First-principles data

When the reaction Ru(C2H5)Cp(CO)2* + O* → Ru(CH3CH)Cp(CO)2* + OH* on Ru(0001) precovered with 7.5 O per nm² (simulation cell of 1.59 nm² in the surface plane) is calculated with optB88-vdW//rev-vdW-DF2 (remark: the same calculation in rev-vdW-DF2 missed its lab check on clean surfaces' barriers; the clean surface's cell may differ in width), the coverage-induced shift of the transition-state energy from its clean-surface value, both relative to the gas phase is 1.54 eV.

When the reaction Mo(C6H6)* → Mo* + C6H6* on Mo(110) precovered with 4.5 CN per nm² (simulation cell of 1.12 nm² in the surface plane) is calculated with rev-vdW-DF2 (remark: this method missed its lab check on clean surfaces' barriers; the layer rearranges into a higher form than its reference, and a lower one may exist; the clean surface was searched harder than the layer; only an estimate, as no saddle converged; it binds differently on the clean surface), the coverage-induced shift of the transition-state energy from its clean-surface value, both relative to the gas phase is 1.82 eV.